{"compound": "Y8CuIn3", "space_group": "P6_3mc", "method": "r2SCAN meta-GGA", "magnetic moment [μB per atom]": 0.00}
{"compound": "CaBi2TcO6", "space_group": "P2_1/c", "method": "r2SCAN meta-GGA", "2p-projected electron count per O site in the occupied bands": 5.0, "occupied O 2p band center relative to the valence band maximum [eV]": -3.67}
{"compound": "Fe2AsS3", "space_group": "Pm", "method": "HSE06 hybrid DFT", "computed smallest direct band-gap energy Eg,dir [eV]": 0.07}
{"compound": "AgMgF4", "space_group": "P2_1/c", "method": "r2SCAN meta-GGA", "pressure derivative of the band gap [meV/GPa]": 1.4, "computed change in band gap per unit volumetric strain [eV]": -0.11, "computed dE_g^dir/d ln V [eV]": 0.02, "slope of ln(magnetic moment) vs. ln(volume)": 0.23, "bulk modulus under hydrostatic loading [GPa]": 81.9}
{"compound": "RbCaAs", "space_group": "P4/nmm", "method": "r²SCAN+rVV10 shifted to the HSE06 gap", "index of refraction at 589 nm for light polarized perpendicular to the c-axis": 2.68, "c-axis refractive index at 589 nm": 2.66}
{"compound": "TiTaTe4", "space_group": "P-3m1", "method": "r²SCAN+rVV10", "modulus of the tantalum nuclear quadrupole coupling e²Qq/h [MHz]": 1555, "highest Ta NQR frequency [MHz]": 333}
{"compound": "Ti2CoPt", "space_group": "P2/m", "method": "r2SCAN meta-GGA", "density of states at the Fermi level [per eV per atom]": 0.60}
{"compound": "Fr2KMo3F12", "space_group": "R-3m", "method": "r²SCAN+U", "energy above the ground-state hull [meV/atom]": 6, "ρ [g/cc]": 4.82, "spin-orbit-corrected formation energy per atom [eV/atom]": -2.904}
{"compound": "HfPd4Pt4", "space_group": "I4/mmm", "method": "r2SCAN meta-GGA", "5d-projected electron count per Hf site in the occupied bands": 2.8, "centroid of the occupied Hf 5d PDOS (EF = 0) [eV]": -3.57, "4d-projected electron count per Pd site in the occupied bands": 9.3, "centroid of the occupied Pd 4d PDOS (EF = 0) [eV]": -2.79, "5d-projected electron count per Pt site in the occupied bands": 9.0, "centroid of the occupied Pt 5d PDOS (EF = 0) [eV]": -3.16}
{"compound": "Y4TaN5", "space_group": "I4", "method": "r2SCAN meta-GGA", "density of states at the Fermi level [per eV per atom]": 0.22}
{"compound": "CsFeBr4", "space_group": "Pnma", "method": "r²SCAN+U+rVV10", "electron effective mass m* [m0]": 6.40}
{"compound": "Rb2BaTa2O7", "space_group": "I4/mmm", "method": "r2SCAN meta-GGA", "shear modulus μ [GPa]": 52.4, "Young's modulus [GPa]": 133, "ν": 0.27, "ρ [g/cc]": 7.03, "bulk modulus under hydrostatic loading [GPa]": 87.4, "universal anisotropy": 2.7}